RPBE//rev-vdW-DF2 gives the reaction CH2NH* → CH2N* + H* on Si-terminated ZrSi2(021) (axes c < a < b) an activation energy from the adsorbed reactant of 1.27 eV and an E_TS relative to the gas-phase reactant of 0.10 eV.
r2SCAN meta-GGA gives the complex formed by a Ca dopant on an Al site and interstitial H (Ca_Al–H_i) in α-aluminium oxide (charge 0, C1 symmetry, local vibrational mode: the 2nd highest of 2, a bend or wag of H across its bond to O) a fraction of the mode's kinetic energy localized on the defect's H atom of 0.93 and an angle of the mode eigenvector to the crystallographic c axis at the defect's hydrogen atom of 51 deg.